Relaxed structures from a DFT study of an O vacancy near the interface of amorphous La2O3 on amorphous SiO2

They can include metastable forms and reference structures, such as a clean host or a free molecule. Learned potentials proposed many of the starting structures, and made any amorphous part.

A periodic cell (La36O123Si35, charge +1, net moment 1 μB), relaxed in r2SCAN:
194
Lattice="11 0 0 0 11 0 0 0 26.0342" pbc="T T T"
Si 1.37 3.882 0.046
O 4.641 5.751 0.097
La 4.899 10.419 0.087
O 5.773 8.086 0.292
La 1.351 0.865 0.446
O 0.931 8.165 0.369
O 7.412 10.865 0.601
La 8.716 2.979 0.746
O 9.979 0.425 0.843
O 2.738 3.336 0.814
O 0.118 3.298 0.891
La 10.317 6.394 0.901
O 3 10.445 1.115
La 2.794 6.976 1.372
O 6.073 3.242 1.488
O 8.718 4.95 2.155
La 7.314 8.992 2.458
O 5.369 10.534 2.453
La 6.361 5.375 2.604
O 0.913 6.031 2.608
O 9.524 8.144 2.556
O 8.583 2.064 2.88
O 4.037 5.632 2.932
O 1.374 1.056 2.957
La 10.119 0.176 3.312
La 6.316 1.537 3.342
La 2.672 3.724 3.286
O 2.709 8.241 3.392
La 3.112 10.575 3.496
O 6.345 7.511 3.955
O 4.068 2.202 4.097
La 0.233 7.58 4.171
La 9.318 3.969 4.261
O 8.006 10.268 4.356
O 6.906 4.22 4.48
La 4.003 7.07 4.945
O 0.428 9.908 4.855
O 10.236 1.819 5.042
O 3.415 4.812 5.545
O 10.126 5.722 5.649
O 6.455 1.565 5.654
La 1.296 1.412 5.886
La 7.389 8.546 6.046
O 3.021 10.688 6.021
La 5.298 3.486 6.129
O 1.832 7.332 6.077
La 8.516 1 6.431
La 1.397 5.154 6.825
O 5.245 8.149 6.839
La 1.29 9.361 7.082
O 8.729 3.124 7.524
O 7.362 10.322 7.592
O 10.62 0.157 7.677
O 1.459 2.808 7.716
O 8.89 7.942 7.734
La 4.837 10.499 7.737
La 8.781 5.617 7.808
O 6.242 4.941 8.035
O 4.968 2.008 8.219
O 10.887 5.273 8.65
O 2.773 9.827 8.672
O 2.874 5.416 8.827
La 4.824 6.797 9.049
La 10.533 2.83 9.209
La 6.985 2.93 9.205
La 9.292 9.821 9.158
La 3.155 2.954 9.379
O 5.195 9.134 9.776
O 8.849 1.334 9.996
O 8.552 4.493 10.099
La 1.173 6.093 10.485
O 0.123 8.583 10.502
O 1.136 3.674 10.73
O 2.614 1.22 10.892
La 2.808 9.809 10.909
O 6.141 6.574 11.091
O 3.205 7.282 11.132
O 8.482 9.816 11.397
O 6.494 2.412 11.526
O 4.14 3.816 11.513
La 6.355 8.849 11.696
La 8.022 5.342 12.11
La 8.489 1.143 12.216
Si 5.365 3.177 12.389
O 4.811 10.534 12.424
La 1.98 2.586 12.582
O 10.643 6.258 12.636
La 10.264 8.754 12.656
La 4.241 6.097 12.808
O 10.994 1.447 12.99
O 1.542 9.693 13.076
O 8.826 3.36 13.226
O 5.993 4.441 13.172
O 1.93 5.071 13.182
O 8.17 7.593 13.346
O 4.6 2.084 13.369
Si 4.725 0.479 13.706
Si 0.555 5.63 13.828
O 5.671 7.695 13.891
O 9.475 10.693 14
Si 10.579 0.783 14.427
O 3.317 0.219 14.479
Si 2.039 10.202 14.514
O 6.091 0.324 14.605
Si 7.126 7.734 14.593
Si 9.441 3.489 14.707
O 10.742 4.487 14.661
O 0.935 6.843 14.902
O 0.852 0.098 15.204
O 9.934 2.041 15.28
O 3.508 6.356 15.416
O 2.504 8.901 15.378
O 7.355 9.138 15.384
O 8.269 4.087 15.674
O 7.425 6.576 15.693
Si 2.212 7.365 15.749
Si 6.699 10.511 15.889
O 5.636 4.764 16.169
Si 7.236 5.128 16.362
Si 4.226 5.416 16.596
O 7.802 0.389 16.687
O 5.452 10.222 16.881
O 3.105 4.302 16.952
O 2.071 7.321 17.364
O 0.965 2.891 17.731
O 4.47 6.407 17.853
Si 8.282 1.136 18.034
O 7.593 5.148 17.956
O 9.891 1.325 18.11
O 7.558 2.578 18.18
Si 2.377 3.533 18.178
Si 3.323 7.426 18.41
Si 5.187 9.871 18.43
O 3.905 8.909 18.52
O 3.405 2.373 18.625
Si 10.75 2.541 18.752
O 9.753 3.817 18.918
Si 8.131 3.929 18.88
O 6.522 9.153 19.053
O 4.843 0.229 19.245
O 7.866 0.335 19.366
O 1.972 4.534 19.397
Si 3.771 1.301 19.774
O 2.86 6.943 19.855
Si 7.594 9.903 20.021
O 0.374 2.16 20.209
O 2.439 0.523 20.263
O 9.032 9.188 20.278
O 7.6 4.052 20.404
Si 2.519 5.529 20.545
O 4.412 2.16 20.998
Si 1.105 0.99 21.069
O 3.869 4.825 21.089
O 0.332 8.192 21.241
O 0.046 10.786 21.166
Si 10.257 9.396 21.344
O 6.8 10.116 21.411
O 1.506 5.918 21.761
Si 4.407 3.524 21.858
Si 7.457 3.806 21.986
Si 1.345 7.466 22.281
O 2.872 8.078 22.288
O 5.883 3.84 22.402
O 1.634 1.52 22.512
O 8.03 2.353 22.469
O 8.16 5.002 22.801
O 9.568 9.41 22.799
Si 6.312 10.063 22.916
O 3.496 3.318 23.189
O 4.763 9.663 23.169
Si 3.873 8.34 23.508
O 6.412 0.525 23.605
Si 2.454 2.165 23.751
O 0.831 7.743 23.79
O 7.182 8.988 23.753
Si 7.588 1.639 23.868
O 4.897 7.149 23.88
Si 8.767 8.69 23.975
O 9.025 7.115 24.061
Si 8.341 5.65 24.268
O 8.833 0.859 24.582
O 1.359 2.957 24.674
O 3.368 1.305 24.777
O 0.961 10.313 24.775
O 7.017 2.708 24.904
O 3.043 8.638 24.887
O 6.904 5.926 25.011
Si 1.332 8.796 24.983
O 9.247 4.845 25.286
Si 5.574 6.811 25.341
O 9.166 9.308 25.416
La 4.877 3.469 25.628
O 1.404 5.459 25.903
Si 8.846 10.843 25.896

A periodic cell (La36O123Si35, charge +2), relaxed in r2SCAN:
194
Lattice="11 0 0 0 11 0 0 0 26.0342" pbc="T T T"
La 4.942 10.346 0.108
La 1.371 0.839 0.324
O 4.773 5.707 0.27
O 5.93 8.04 0.297
O 1.012 8.078 0.462
La 8.737 2.951 0.749
O 2.819 3.391 0.711
O 7.452 10.916 0.665
O 10.026 0.381 0.89
O 0.204 3.295 0.891
La 10.335 6.301 0.889
O 3.042 10.554 1.101
O 6.175 3.146 1.4
La 2.808 6.778 1.427
O 8.673 4.908 2.156
La 7.426 8.867 2.389
O 5.411 10.355 2.442
O 9.583 7.934 2.549
La 6.266 5.228 2.598
O 0.967 5.865 2.628
O 1.452 1.196 2.89
O 8.675 2.08 2.936
La 2.443 3.448 3.145
La 6.436 1.341 3.215
O 4.007 5.417 3.294
O 2.841 8.196 3.326
La 10.249 0.287 3.369
La 3.121 10.62 3.477
O 4.214 2.078 3.788
O 6.385 7.466 3.928
La 0.299 7.517 4.122
O 8.116 10.282 4.228
La 9.188 4.017 4.298
O 6.83 4.081 4.484
O 0.604 9.843 4.692
La 4.122 7.203 4.896
O 10.416 2.019 5.086
O 2.498 3.575 5.544
O 6.375 1.39 5.607
O 10.197 5.719 5.647
La 5.026 3.145 5.831
O 1.971 7.243 6.031
La 7.428 8.693 5.999
O 3.062 10.77 5.984
La 1.364 1.53 6.181
La 8.565 1.13 6.445
O 5.263 8.294 6.761
La 1.304 5.163 6.926
La 1.352 9.343 6.97
O 10.591 0.015 7.479
O 8.634 3.209 7.499
O 7.416 10.443 7.572
O 8.844 7.996 7.679
La 4.851 10.563 7.723
La 8.699 5.697 7.818
O 1.221 2.854 8.018
O 4.819 2.097 8.082
O 6.226 5.097 8.116
O 2.703 9.983 8.623
O 10.821 5.426 8.711
O 2.842 5.489 8.778
La 6.849 3.058 9.108
La 4.808 6.862 9.069
La 9.295 9.866 9.126
La 3.079 3.034 9.453
La 10.399 3.065 9.487
O 5.152 9.214 9.751
O 8.796 1.372 9.957
O 8.489 4.559 10.087
La 1.156 6.252 10.536
O 0.11 8.621 10.495
O 1.126 3.82 10.846
La 2.785 9.919 10.886
O 2.593 1.315 10.963
O 6.108 6.641 11.089
O 3.2 7.366 11.128
O 6.412 2.51 11.448
O 8.438 9.851 11.361
O 4.069 3.906 11.555
La 6.319 8.902 11.699
La 7.959 5.409 12.124
La 8.377 1.178 12.165
Si 5.321 3.25 12.38
O 4.811 10.612 12.41
O 10.653 6.355 12.65
La 1.953 2.675 12.678
La 10.219 8.825 12.654
La 4.199 6.169 12.847
O 10.944 1.508 12.919
O 1.525 9.72 13.04
O 8.787 3.403 13.171
O 5.963 4.506 13.165
O 1.926 5.162 13.251
O 8.142 7.629 13.335
O 4.599 2.147 13.377
Si 4.699 0.538 13.708
Si 0.531 5.71 13.861
O 5.653 7.742 13.896
O 9.41 10.766 13.938
O 3.268 0.282 14.438
Si 10.526 0.846 14.358
Si 1.999 10.251 14.479
O 6.04 0.359 14.635
O 10.691 4.539 14.624
Si 7.11 7.773 14.596
Si 9.393 3.536 14.661
O 0.887 6.897 14.967
O 0.796 0.154 15.131
O 9.896 2.094 15.229
O 3.478 6.431 15.446
O 2.459 8.968 15.37
O 7.355 9.184 15.358
O 8.215 4.125 15.623
O 7.41 6.619 15.698
Si 2.179 7.437 15.783
Si 6.668 10.528 15.899
O 5.605 4.825 16.166
Si 7.21 5.163 16.356
Si 4.198 5.471 16.612
O 7.77 0.393 16.706
O 5.436 10.18 16.89
O 3.084 4.346 16.954
O 2.06 7.413 17.397
O 0.975 2.903 17.726
O 7.588 5.14 17.945
O 4.443 6.442 17.882
Si 8.286 1.131 18.043
O 9.895 1.333 18.059
O 7.553 2.566 18.193
Si 2.389 3.538 18.174
Si 3.307 7.466 18.451
Si 5.212 9.873 18.456
O 3.43 2.374 18.58
O 3.922 8.93 18.61
Si 10.751 2.536 18.728
O 9.755 3.813 18.905
Si 8.133 3.924 18.871
O 6.559 9.165 19.064
O 4.893 0.255 19.241
O 7.935 0.323 19.393
O 2.006 4.501 19.432
Si 3.795 1.315 19.743
O 2.817 6.951 19.877
Si 7.63 9.897 20.048
O 2.463 0.529 20.224
O 0.357 2.119 20.184
O 7.612 4.039 20.403
O 9.052 9.164 20.353
Si 2.548 5.52 20.56
Si 1.123 0.969 21.035
O 4.417 2.188 20.97
O 3.941 4.869 21.076
O 0.094 10.742 21.188
O 0.361 8.147 21.322
Si 10.295 9.362 21.401
O 6.805 10.107 21.427
Si 4.444 3.547 21.832
O 1.546 5.863 21.801
Si 7.495 3.763 21.979
Si 1.377 7.402 22.342
O 8.063 2.295 22.445
O 5.921 3.803 22.418
O 2.907 8.014 22.361
O 1.657 1.519 22.471
O 8.22 4.949 22.797
O 9.632 9.375 22.875
Si 6.348 10.005 22.938
O 3.509 3.355 23.154
O 4.811 9.583 23.24
Si 3.912 8.265 23.576
O 6.476 0.457 23.653
Si 2.484 2.181 23.69
O 7.223 8.907 23.738
Si 7.654 1.585 23.857
O 0.88 7.64 23.867
O 4.9 7.049 23.976
Si 8.8 8.644 24.022
O 9.056 7.065 24.144
Si 8.383 5.582 24.27
O 8.896 0.824 24.608
O 1.364 2.941 24.623
O 3.391 1.314 24.711
O 0.967 10.192 24.817
O 7.101 2.683 24.871
O 6.926 5.806 24.998
O 3.093 8.579 24.964
Si 1.382 8.689 25.056
O 9.294 4.769 25.281
Si 5.655 6.744 25.404
La 4.968 3.422 25.537
O 9.134 9.274 25.482
O 1.42 5.452 25.842
Si 8.878 10.83 25.939
Si 1.412 3.874 26.008

A periodic cell (La36O123Si35), relaxed in r2SCAN:
194
Lattice="11 0 0 0 11 0 0 0 26.0342" pbc="T T T"
Si 1.342 3.887 0.048
O 4.584 5.752 0.033
La 4.9 10.421 0.086
O 5.742 8.083 0.267
O 0.925 8.18 0.347
La 1.341 0.87 0.454
O 7.406 10.844 0.581
O 9.971 0.426 0.825
La 8.691 2.982 0.761
O 2.706 3.341 0.819
O 0.089 3.29 0.878
La 10.298 6.423 0.904
O 3 10.439 1.087
La 2.783 6.976 1.371
O 6.092 3.242 1.518
O 8.728 4.96 2.159
O 5.371 10.545 2.444
La 7.295 8.987 2.469
O 0.881 6.05 2.587
O 9.519 8.198 2.554
La 6.401 5.335 2.726
O 1.35 1.026 2.917
O 8.588 2.045 2.872
O 4.057 5.676 2.927
La 10.107 0.135 3.303
La 2.697 3.748 3.32
La 6.331 1.519 3.41
O 2.679 8.249 3.368
La 3.101 10.576 3.483
O 6.371 7.499 3.994
O 4.08 2.222 4.126
La 9.493 3.944 4.228
La 0.237 7.58 4.191
O 7.971 10.275 4.35
O 6.96 4.119 4.532
O 0.421 9.898 4.852
O 10.208 1.761 5.04
La 3.999 7.127 4.952
O 3.511 4.891 5.583
O 10.105 5.74 5.643
O 6.362 1.462 5.74
La 1.293 1.444 5.873
O 3.123 10.6 5.933
O 1.831 7.362 6.08
La 7.389 8.537 6.069
La 5.312 3.483 6.168
La 8.503 0.998 6.441
La 1.433 5.155 6.821
O 5.254 8.13 6.867
La 1.337 9.455 7.057
O 8.722 3.095 7.56
O 7.38 10.31 7.627
O 10.547 0.171 7.714
O 1.473 2.787 7.739
La 4.86 10.563 7.676
La 8.796 5.594 7.779
O 8.855 7.912 7.77
O 6.267 4.943 8.048
O 4.98 2.025 8.263
O 10.897 5.235 8.639
O 2.752 10.158 8.666
O 2.914 5.363 8.862
La 4.845 6.762 9.024
La 10.54 2.805 9.204
La 6.995 2.935 9.241
La 9.298 9.805 9.155
La 3.142 2.911 9.411
O 5.129 9.132 9.776
O 8.841 1.349 10.043
O 8.556 4.507 10.117
La 1.176 6.076 10.463
O 0.136 8.573 10.505
O 1.127 3.663 10.757
La 2.841 9.835 10.874
O 2.634 1.231 11
O 6.14 6.573 11.091
O 3.193 7.282 11.114
O 8.485 9.814 11.41
O 4.139 3.826 11.546
O 6.497 2.429 11.563
La 6.353 8.853 11.658
La 8.029 5.346 12.111
La 8.48 1.135 12.236
Si 5.367 3.196 12.421
O 4.853 10.562 12.413
La 1.97 2.604 12.623
O 10.643 6.259 12.645
La 10.281 8.756 12.643
La 4.24 6.114 12.779
O 10.977 1.442 12.993
O 1.561 9.694 13.071
O 8.83 3.363 13.238
O 5.995 4.463 13.198
O 1.941 5.091 13.195
O 8.176 7.601 13.345
O 4.611 2.102 13.409
Si 4.747 0.491 13.703
Si 0.56 5.636 13.832
O 5.67 7.723 13.877
O 9.489 10.675 14.033
Si 10.586 0.778 14.434
O 3.35 0.201 14.485
Si 2.058 10.205 14.505
O 6.117 0.336 14.603
Si 7.124 7.745 14.579
Si 9.453 3.488 14.712
O 10.76 4.481 14.666
O 0.933 6.844 14.917
O 0.881 0.117 15.198
O 9.943 2.041 15.291
O 3.517 6.363 15.416
O 2.505 8.905 15.384
O 7.355 9.135 15.399
O 8.287 4.096 15.685
O 7.41 6.579 15.68
Si 2.217 7.368 15.748
Si 6.709 10.516 15.886
O 5.642 4.755 16.178
Si 7.241 5.133 16.355
Si 4.233 5.418 16.589
O 7.812 0.387 16.694
O 3.108 4.304 16.945
O 5.452 10.243 16.874
O 2.079 7.321 17.365
O 0.974 2.885 17.728
O 4.479 6.406 17.85
Si 8.286 1.147 18.033
O 7.6 5.163 17.951
O 9.896 1.327 18.119
O 7.568 2.592 18.166
Si 2.38 3.541 18.172
Si 3.334 7.427 18.404
Si 5.189 9.883 18.42
O 3.916 8.911 18.512
O 3.412 2.389 18.632
Si 10.756 2.548 18.75
O 9.764 3.828 18.902
Si 8.141 3.942 18.87
O 6.53 9.171 19.035
O 4.838 0.234 19.242
O 7.858 0.361 19.371
O 1.962 4.551 19.38
Si 3.769 1.308 19.777
O 2.874 6.946 19.85
Si 7.596 9.919 20.011
O 0.375 2.175 20.211
O 2.432 0.531 20.253
O 9.039 9.209 20.25
O 7.617 4.056 20.395
Si 2.514 5.535 20.537
O 4.408 2.157 21.006
Si 1.106 1.003 21.073
O 3.854 4.816 21.079
O 0.328 8.204 21.218
O 0.045 10.8 21.166
Si 10.255 9.408 21.331
O 6.803 10.113 21.4
O 1.494 5.929 21.743
Si 4.403 3.527 21.863
Si 7.459 3.812 21.978
Si 1.336 7.479 22.266
O 2.861 8.09 22.263
O 5.884 3.856 22.374
O 1.643 1.535 22.507
O 8.023 2.357 22.464
O 8.162 5.004 22.792
O 9.55 9.41 22.775
Si 6.301 10.075 22.902
O 4.75 9.677 23.128
O 3.499 3.329 23.194
Si 3.866 8.354 23.483
O 6.393 0.54 23.579
O 7.171 9.008 23.747
Si 2.454 2.179 23.76
O 4.895 7.168 23.842
O 0.819 7.757 23.769
Si 7.571 1.646 23.865
O 9.003 7.12 24.036
Si 8.754 8.695 23.96
Si 8.323 5.655 24.265
O 8.813 0.853 24.565
O 1.349 2.969 24.667
O 0.957 10.327 24.747
O 3.366 1.317 24.779
O 6.995 2.711 24.899
O 3.034 8.649 24.857
O 6.877 5.929 24.985
Si 1.326 8.812 24.966
O 9.226 4.858 25.287
Si 5.545 6.81 25.316
O 9.174 9.308 25.394
La 4.86 3.467 25.693
O 1.367 5.463 25.897
Si 8.841 10.839 25.884

A periodic cell (La36O123Si35, charge +1, net moment 1 μB), relaxed in r2SCAN:
194
Lattice="11 0 0 0 11 0 0 0 26.0342" pbc="T T T"
La 4.929 10.343 0.12
La 1.354 0.831 0.326
O 4.759 5.705 0.252
O 5.917 8.041 0.286
O 0.993 8.082 0.447
O 7.435 10.903 0.645
O 2.802 3.375 0.671
La 8.719 2.961 0.753
O 10.01 0.382 0.869
O 0.198 3.277 0.88
La 10.32 6.319 0.917
O 3.023 10.539 1.094
O 6.174 3.142 1.385
La 2.789 6.774 1.456
O 8.658 4.918 2.158
La 7.407 8.851 2.395
O 5.391 10.341 2.434
La 6.231 5.207 2.638
O 0.921 5.847 2.625
O 9.585 7.984 2.561
O 1.417 1.162 2.867
O 8.662 2.074 2.907
La 2.382 3.441 3.106
La 6.421 1.339 3.238
O 3.968 5.436 3.234
O 2.706 8.186 3.328
La 10.21 0.261 3.364
La 3.096 10.598 3.484
O 4.194 2.096 3.728
O 6.412 7.439 3.939
La 0.316 7.526 4.155
O 8.071 10.293 4.217
La 9.2 4.016 4.298
O 6.826 3.986 4.457
O 0.537 9.873 4.769
La 4.132 7.251 4.943
O 10.338 1.982 5.07
O 2.362 3.482 5.45
O 6.304 1.348 5.62
O 10.253 5.686 5.637
La 4.92 3.165 5.776
La 7.449 8.709 5.998
O 3.047 10.795 5.964
O 1.937 7.339 6.079
La 1.293 1.505 6.185
La 8.495 1.174 6.446
O 5.286 8.357 6.761
La 1.488 5.174 6.924
La 1.31 9.376 7.019
O 10.56 0.133 7.537
O 8.663 3.254 7.5
O 8.981 8.07 7.604
O 7.424 10.452 7.591
La 4.854 10.614 7.685
La 8.849 5.757 7.804
O 1.307 2.868 8.02
O 4.867 2.188 8.087
O 6.443 5.257 8.265
O 2.697 10.109 8.619
O 10.94 5.444 8.687
O 2.892 5.467 8.909
La 4.853 6.859 9.003
La 6.895 3.169 9.108
La 9.296 9.925 9.122
La 10.447 3.056 9.449
La 3.118 3.013 9.493
O 5.15 9.227 9.73
O 8.812 1.404 9.972
O 8.626 4.579 10.128
O 0.136 8.669 10.487
La 1.198 6.231 10.552
O 1.131 3.806 10.868
La 2.794 9.92 10.875
O 2.619 1.32 11.025
O 6.118 6.651 11.114
O 3.202 7.421 11.168
O 8.441 9.878 11.361
O 6.433 2.568 11.451
O 4.073 3.925 11.607
La 6.319 8.914 11.67
La 7.99 5.426 12.12
La 8.384 1.207 12.16
Si 5.344 3.281 12.407
O 4.831 10.63 12.401
La 10.234 8.85 12.63
La 1.961 2.692 12.703
O 10.652 6.376 12.666
La 4.222 6.199 12.831
O 10.942 1.526 12.925
O 1.531 9.74 13.047
O 8.785 3.416 13.198
O 5.986 4.534 13.195
O 1.931 5.187 13.257
O 8.155 7.654 13.333
O 4.642 2.159 13.401
Si 4.721 0.547 13.702
Si 0.536 5.729 13.869
O 5.662 7.783 13.905
O 9.423 10.774 13.953
O 3.294 0.289 14.443
Si 10.535 0.86 14.362
Si 2.013 10.271 14.48
O 6.063 0.35 14.628
O 10.702 4.553 14.637
Si 7.124 7.792 14.589
Si 9.405 3.547 14.677
O 0.892 6.91 14.983
O 0.819 0.186 15.134
O 9.913 2.106 15.246
O 3.491 6.452 15.45
O 2.462 8.988 15.381
O 7.382 9.181 15.391
O 8.235 4.128 15.657
O 7.418 6.62 15.682
Si 2.188 7.455 15.783
Si 6.681 10.529 15.897
O 5.612 4.832 16.174
Si 7.218 5.175 16.355
Si 4.204 5.484 16.607
O 7.767 0.405 16.715
O 3.085 4.359 16.942
O 5.436 10.189 16.879
O 2.067 7.425 17.4
O 0.977 2.912 17.717
O 7.586 5.162 17.95
O 4.447 6.444 17.887
Si 8.284 1.146 18.045
O 9.893 1.345 18.062
O 7.554 2.583 18.193
Si 2.389 3.552 18.162
Si 5.214 9.884 18.444
Si 3.313 7.473 18.451
O 3.432 2.39 18.572
O 3.93 8.937 18.61
Si 10.752 2.551 18.721
O 9.758 3.829 18.894
Si 8.135 3.942 18.868
O 6.565 9.181 19.049
O 4.891 0.268 19.227
O 7.933 0.343 19.399
O 2.001 4.518 19.415
Si 3.792 1.325 19.731
O 2.822 6.96 19.877
Si 7.628 9.911 20.043
O 2.457 0.537 20.2
O 0.358 2.134 20.176
O 9.051 9.175 20.336
O 7.619 4.052 20.4
Si 2.542 5.527 20.553
Si 1.121 0.976 21.021
O 4.411 2.19 20.962
O 3.929 4.867 21.068
O 0.09 10.75 21.166
O 0.357 8.155 21.308
Si 10.291 9.371 21.39
O 6.799 10.11 21.417
Si 4.436 3.548 21.829
O 1.532 5.868 21.786
Si 7.492 3.763 21.975
Si 1.369 7.406 22.334
O 2.899 8.012 22.35
O 8.053 2.29 22.427
O 5.916 3.81 22.4
O 1.658 1.52 22.453
O 8.222 4.94 22.797
O 9.621 9.387 22.857
Si 6.333 10.017 22.928
O 3.501 3.354 23.146
O 4.797 9.586 23.214
O 6.45 0.474 23.631
Si 3.903 8.269 23.568
Si 2.472 2.181 23.685
O 7.213 8.927 23.729
Si 7.641 1.587 23.845
O 0.868 7.642 23.853
O 4.894 7.057 23.963
Si 8.79 8.652 24.005
O 9.04 7.073 24.098
Si 8.378 5.59 24.265
O 8.875 0.809 24.584
O 1.339 2.943 24.595
O 3.375 1.308 24.699
O 0.956 10.193 24.794
O 7.099 2.694 24.851
O 3.081 8.584 24.949
O 6.918 5.816 24.981
Si 1.37 8.692 25.047
O 9.291 4.791 25.283
Si 5.642 6.744 25.397
O 9.131 9.27 25.467
La 4.96 3.42 25.552
O 1.395 5.45 25.838
Si 8.862 10.825 25.926
Si 1.391 3.872 25.986

A periodic cell (La36O123Si35, charge -1, net moment 1 μB), relaxed in r2SCAN:
194
Lattice="11 0 0 0 11 0 0 0 26.0342" pbc="T T T"
Si 1.364 3.927 0.039
O 4.646 5.718 0.104
La 4.824 10.477 0.129
O 5.819 8.034 0.356
O 0.902 8.173 0.385
La 1.378 0.897 0.503
O 7.434 10.937 0.669
O 10.017 0.431 0.842
La 8.729 3.076 0.79
O 2.7 3.358 0.831
O 0.108 3.348 0.87
La 10.326 6.391 0.98
O 2.915 10.345 1.161
La 2.803 6.995 1.389
O 6.25 3.414 1.557
O 8.733 4.975 2.256
La 7.295 9.034 2.411
O 5.335 10.457 2.496
La 6.387 5.559 2.566
O 0.955 6.06 2.619
O 9.501 8.13 2.607
O 8.621 2.065 2.83
O 4.04 5.627 2.928
O 1.415 1.085 3.026
La 6.31 1.53 3.119
La 10.107 0.178 3.325
La 2.711 3.689 3.316
O 2.707 8.222 3.427
La 3.112 10.513 3.525
O 6.259 7.694 3.921
O 4.231 2.243 4.151
La 0.191 7.522 4.221
O 7.994 10.291 4.391
La 9.011 3.864 4.474
O 6.811 4.821 4.654
O 0.413 9.873 4.86
La 4.016 7.048 4.956
O 10.189 1.735 5.075
O 7.016 2.139 5.282
O 3.411 4.797 5.526
O 10.151 5.62 5.687
La 1.271 1.309 5.904
La 5.36 3.555 6.042
La 7.435 8.514 5.963
O 1.814 7.276 6.073
O 2.991 10.633 6.076
La 8.514 0.95 6.474
La 1.389 5.081 6.771
O 5.278 8.066 6.856
La 1.117 9.227 7.124
O 9.311 8.114 7.414
O 8.8 3.197 7.499
O 7.259 10.252 7.499
O 10.673 0.247 7.696
O 1.517 2.77 7.696
La 4.763 10.316 7.763
La 8.87 5.738 7.874
O 5.064 1.961 8.054
O 6.244 4.955 8.107
O 10.923 5.26 8.641
O 2.745 9.417 8.633
O 2.897 5.323 8.829
La 4.811 6.747 9.043
La 10.558 2.752 9.116
La 7.018 2.958 9.138
La 9.283 9.784 9.176
La 3.239 2.901 9.278
O 5.179 9.08 9.79
O 8.839 1.297 9.896
O 8.613 4.408 10.109
La 1.208 5.948 10.489
O 0.177 8.89 10.475
O 1.181 3.596 10.674
O 2.652 1.135 10.757
La 2.695 9.697 10.87
O 6 6.5 11.171
O 3.12 7.218 11.175
O 8.458 9.919 11.428
O 6.493 2.373 11.463
O 4.138 3.759 11.479
La 6.384 8.804 11.661
La 8.037 5.39 12.018
La 8.523 1.188 12.142
Si 5.379 3.135 12.346
O 4.788 10.443 12.43
La 2.041 2.5 12.484
O 10.695 6.263 12.63
La 10.227 8.767 12.596
La 4.261 6.055 12.807
O 0.022 1.457 12.977
O 1.516 9.665 13.096
O 8.835 3.402 13.211
O 5.996 4.38 13.157
O 1.921 4.973 13.206
O 4.615 2.021 13.313
O 8.179 7.6 13.372
Si 4.715 0.421 13.679
Si 0.57 5.608 13.831
O 5.674 7.685 13.915
O 9.47 10.716 13.981
Si 10.578 0.797 14.406
O 3.299 0.214 14.463
Si 2.019 10.199 14.517
O 6.06 0.288 14.615
Si 7.128 7.73 14.604
Si 9.43 3.51 14.694
O 10.701 4.539 14.706
O 0.975 6.822 14.902
O 0.839 0.108 15.206
O 9.938 2.061 15.258
O 3.531 6.375 15.437
O 2.493 8.917 15.412
O 7.358 9.123 15.425
O 8.249 4.06 15.69
O 7.432 6.571 15.71
Si 2.224 7.371 15.756
Si 6.688 10.498 15.893
O 5.633 4.762 16.184
Si 7.236 5.122 16.362
Si 4.234 5.431 16.61
O 7.784 0.403 16.676
O 5.456 10.212 16.91
O 3.108 4.323 16.972
O 2.077 7.316 17.375
O 0.974 2.896 17.718
O 4.48 6.415 17.876
Si 8.275 1.142 18.019
O 7.585 5.151 17.961
O 9.886 1.333 18.085
O 7.553 2.581 18.188
Si 2.374 3.549 18.188
Si 3.322 7.425 18.426
O 3.895 8.911 18.546
Si 5.178 9.873 18.456
O 3.402 2.392 18.639
Si 10.747 2.55 18.722
O 9.759 3.832 18.874
Si 8.136 3.935 18.877
O 6.501 9.16 19.107
O 4.827 0.239 19.254
O 7.871 0.334 19.349
O 1.951 4.545 19.407
Si 3.763 1.317 19.789
O 2.857 6.939 19.869
Si 7.577 9.932 20.055
O 0.355 2.175 20.184
O 2.423 0.545 20.265
O 9.006 9.204 20.322
O 7.646 4.055 20.409
Si 2.493 5.534 20.569
O 4.412 2.169 21.006
Si 1.086 1.02 21.066
O 3.825 4.816 21.126
O 0.03 10.813 21.154
O 0.314 8.224 21.267
Si 10.24 9.429 21.38
O 6.786 10.205 21.431
O 1.466 5.941 21.765
Si 4.41 3.526 21.887
Si 7.477 3.811 21.994
Si 1.324 7.489 22.31
O 2.86 8.074 22.305
O 5.898 3.874 22.358
O 1.599 1.58 22.492
O 8.023 2.346 22.47
O 8.197 4.994 22.804
O 9.558 9.488 22.831
Si 6.274 10.126 22.935
O 4.73 9.694 23.14
O 3.533 3.284 23.223
Si 3.856 8.37 23.531
O 6.366 0.585 23.631
Si 2.426 2.178 23.761
O 0.803 7.775 23.805
O 7.155 9.054 23.754
Si 7.579 1.668 23.894
O 4.886 7.198 23.921
O 8.992 7.169 23.967
Si 8.736 8.743 23.985
Si 8.349 5.699 24.257
O 8.81 0.851 24.583
O 1.353 3.015 24.658
O 3.272 1.25 24.765
O 0.917 10.34 24.805
O 7.055 2.775 24.903
O 3.006 8.676 24.887
O 6.909 5.959 24.97
Si 1.3 8.827 25.015
O 9.274 4.946 25.294
Si 5.57 6.793 25.37
O 9.114 9.326 25.445
La 4.882 3.334 25.767
O 1.408 5.502 25.898
Si 8.849 10.879 25.928
